## Ag5PO4Te (No. 129)
MACE-MPA-0 (machine-learned potential) results
ΔHf: -1.0 eV per atom

## VNi (P4/mmm)
RPA@PBEsol results
remark: doubtful: it includes the strain energy of another functional's geometry
ΔHf: -0.2 eV per atom

## Mg4Ni3In (No. 123)
DFT (PBEsol) results
ΔHf: -0.1 eV per atom

## Ga8As7Sb (No. 121)
DFT (PBEsol) results
ΔHf: -0.3 eV per atom

## CoMgGe (P4/nmm)
vdW-DF2 results
remark: doubtful: it includes the strain energy of another functional's geometry
ΔHf: -0.2 eV per atom

## Co5Ge3 (No. 65)
GAM results
remark: doubtful: it includes the strain energy of another functional's geometry
ΔHf: -0.2 eV per atom

## La4ScGa3O12 (P-1)
r2SCAN+rVV10 results
ΔHf: -3.3 eV per atom

## Na2TcF6 (P-3m1)
DFT (PBEsol) results
ΔHf: -2.3 eV per atom

## YbCoIn5 (No. 123)
r2SCAN meta-GGA results
ΔHf: -0.3 eV per atom

## W3SSe5 (Cm)
optB88-vdW results
remark: doubtful: it includes the strain energy of another functional's geometry
ΔHf: -0.6 eV per atom

## SrLaCu2Al12 (No. 139)
PET-OMAD-S (machine-learned potential) results
ΔHf: -0.2 eV per atom

## Mn6Al2O (No. 164)
r2SCAN meta-GGA results
remark: doubtful
ΔHf: -0.5 eV per atom